Simulation summary

LAK on r2SCAN geometries run on amorphous form of InGaZnO4, O atom (bonded to 2 In and 1 Ga; 3.54 Å from the defect) at an O vacancy holding two H (charge 0; as one H on metal and a hydroxyl; the missing O was bonded to 3 In; nearest metals In at 2.0 Å, In at 2.1 Å, In at 2.3 Å, Zn at 3.0 Å and Zn at 3.2 Å) (remark: such values missed their lab check; a learned potential made the glass; it may ionize in a larger cell; includes a lasting rearrangement of the glass) finished: ¹⁷O C_Q = 4.55 MHz